Calculated properties

Cd$_3$FeSe$_4$ (space group Pmm2) by r2SCANh -> energy gap at the r²SCANh level 1.38 eV, minimum direct gap minus fundamental gap from r2SCANh 0.26 eV